Formula; Symmetry; Case; Method; Remark; Result
Al2PAs; R3m; Sn substituting for Al (next to 1 As and 3 P), 1 in 14; rSCAN; -; "calculated widest gap near the Fermi level 1.735 eV; calculated gap between filled and empty levels 0.000 eV"
MgInAlO4 (magnesium indium aluminum oxide); No. 160; Au_Mg, 1 in 4; HSE06@PBE; doubtful; calculated widest gap near the Fermi level 1.626 eV
Mg3ZnTe4 (magnesium zinc telluride); No. 215; -; DFT (PBEsol); -; "calculated widest gap near the Fermi level 1.837 eV; calculated gap between filled and empty levels 1.837 eV"
HfSnS2Se2; No. 5; -; HSE06@PBE; -; "calculated widest gap near the Fermi level 2.005 eV; calculated gap between filled and empty levels 2.005 eV"